First-principles data

Crystal	Symmetry	Case	Functional	Remark	Defect formation energy [eV]
ZrTi2N3	P-3m1	neutral zirconium-on-titanium antisite (Zr_{Ti}), 24-atom supercell, referenced to the pure elements	revPBE	doubtful: it includes the strain energy of another functional's geometry	0.40
AlP	Pa-3	neutral vacant aluminum site (Vac_{Al}), in the aluminum-rich limit, using a cell of 32 atoms	rSCAN	doubtful: it includes the strain energy of another functional's geometry	4.19
CuBiSCl2	Cmcm	neutral vacant sulfur site (Vac_{S}), 30-atom supercell, referenced to the pure elements	r2SCAN+rVV10	doubtful: it includes the strain energy of another functional's geometry	2.88
CrF3	R-3c	neutral vacant chromium site (Vac_{Cr}), in the fluorine-rich limit, using a cell of 32 atoms	PBE	doubtful	-3.82
HfZrTi2Si8	C222	neutral vacant silicon site (Vac_{Si}) (next to 2 Hf, 9 Si and 3 Ti), 36-atom supercell, referenced to the pure elements	PBEsol	-	2.61
LaYAl6	P-6m2	neutral native aluminum interstitial (Al_{i}), 48-atom supercell, referenced to the pure elements	RPBE	doubtful: it includes the strain energy of another functional's geometry	2.48
Ga2AlP3	P3m1	neutral vacant aluminum site (Vac_{Al}), 24-atom supercell, referenced to the pure elements	LDA	doubtful: it includes the strain energy of another functional's geometry	4.92
In2GaAl3As6	C2/m	neutral vacant indium site (Vac_{In}), 36-atom supercell, referenced to the pure elements	r²SCAN	-	0.93
ZnTlGaO4	R3m	neutral vacant oxygen site (Vac_{O}) (next to 1 Ga), 28-atom supercell, referenced to the pure elements	PBE	-	2.38
Cu2InGaO4	P-3m1	neutral vacant oxygen site (Vac_{O}) (next to 1 Cu and 3 Ga), 32-atom supercell, referenced to the pure elements	MACE-MPA-0 (machine-learned potential)	-	4.43
Li2AuP	P-3m1	neutral Au-on-P antisite, under +1.2% of biaxial strain in the (0001) plane (on the ordered crystal's own axes), 72-atom cell, from the pure elements	RPBE+D3	doubtful: it includes the strain energy of another functional's geometry	1.48
TiSiO4	I-4m2	neutral silicon-on-titanium antisite (Si_{Ti}), biaxially strained by -1.5% in the (001) plane (ordered-cell indices), supercell of 24 atoms, chemical potentials of the pure elements	PET-OMat-S (machine-learned potential)	-	1.07
TaNb3N4	Pmm2	neutral native nitrogen interstitial (N_{i}), 32-atom supercell, referenced to the pure elements	PET-OMAD-S (machine-learned potential)	-	3.64
InAl4N5	R3m	neutral vacant indium site (Vac_{In}), 40-atom supercell, referenced to the pure elements	PBEsol	doubtful	5.39
Bi2Sb2Se3Te3	Cm	neutral bismuth-on-antimony antisite (Bi_{Sb}) (site 1 of 2), 30-atom supercell, referenced to the pure elements	PBE+D3(BJ)	-	-0.27
Na3BiSe4	I-43m	neutral selenium-on-bismuth antisite (Se_{Bi}), 32-atom supercell, referenced to the pure elements	PBEsol	-	0.92